Task: estimate the LAK result for CaBe2P2 in P-3m1.
Answer: theoretical direct gap Eg^dir 1.96 eV

Q: What does DFT-HSE06 give for NaYCl4 in P-1?
A: The theoretical direct gap Eg^dir is 5.86 eV and the theoretical electronic band gap Eg with SOC included is 5.80 eV.

Task: estimate the DFT-HSE06 result for Na2Mg(SO4)2 in P-3.
Answer: theoretical direct gap Eg^dir 7.26 eV

Q: What does DFT-HSE06 give for Cs2Ti4O9 in C2/m?
A: The theoretical direct gap Eg^dir is 4.90 eV, the crystal density is 4.41 g/cm3 and the decomposition energy ΔEd (compound minus competing phases) is -18 meV per atom.

Task: estimate the DFT-HSE06 result for Ba2SnS4 in P21/c.
Answer: theoretical direct gap Eg^dir 3.02 eV and theoretical electronic band gap Eg with SOC included 3.01 eV

Q: What does DFT-HSE06 give for BaZn(CO3)2 in R3?
A: The theoretical direct gap Eg^dir is 5.69 eV.

Task: estimate the DFT-r2SCAN result for K3YF6 in P21/c.
Answer: theoretical direct gap Eg^dir 7.51 eV

Q: What does DFT-HSE06 give for Li4Sr3P4 in Immm?
A: The theoretical direct gap Eg^dir is 0.93 eV.

Task: estimate the DFT-HSE06 result for BaSn2Cl6 in P-31m.
Answer: theoretical direct gap Eg^dir 3.80 eV

Q: What does DFT-r2SCAN give for Cs2HfO3 in Cmcm?
A: The theoretical direct gap Eg^dir is 4.56 eV.

Q: What does DFT-HSE06 give for Ti2Si2O7 in C2/m?
A: The theoretical direct gap Eg^dir is 3.18 eV, the crystal density is 3.62 g/cm3 and the decomposition energy ΔEd (compound minus competing phases) is 22 meV per atom.

Q: What does DFT-HSE06 give for ordered MgSe0.8S0.2 in R-3m?
A: The theoretical direct gap Eg^dir is 3.50 eV.